Calculations on an In atom (bonded to 5 O at 2.05 to 2.40 Å) in amorphous In-Zn oxide (In:Zn = 2:1) (defect-free, quenched sample 5) with HSE06 on r2SCAN geometries (remark: such values missed their lab check, which had only other elements; a learned potential made the glass) yield a quadrupole coupling C_Q of ¹¹⁵In of 393 MHz.
With r2SCAN, we obtain for an In atom (bonded to 5 O; 3.54 Å from the defect) at interstitial H (charge +1; as a hydroxyl; nearest metals In at 2.5 Å, In at 2.5 Å, In at 2.8 Å, In at 3.0 Å and In at 3.1 Å) in amorphous In-Ga oxide (In:Ga = 2:1) (remark: such values missed their lab check, which had only other elements; a learned potential made the glass) a quadrupole coupling C_Q of ¹¹⁵In of 248 MHz and a field-gradient asymmetry η of 0.74.